Simulation summary

HSE06 on r2SCAN geometries gives an O atom (of a hydroxyl; neighbours Zn at 1.92 Å (which has 3 O), Zn at 2.15 Å (5 O), In at 2.18 Å (7 O); H at 0.989 Å; 0.99 Å from the defect) at interstitial H (charge -1; as a hydroxyl; nearest metals Zn at 2.5 Å, Zn at 2.6 Å, In at 2.6 Å, In at 2.8 Å and Ga at 2.9 Å) in amorphous InGaZnO₄ (remark: such values missed their lab check; a learned potential made the glass; metals trap two of the electrons, and in HSE06 such forms are almost never as stable as charge +1; includes a lasting rearrangement of the glass; the sign means little, as η is near 1) a quadrupole coupling C_Q of ¹⁷O of 5.30 MHz and a field-gradient asymmetry η of 0.80.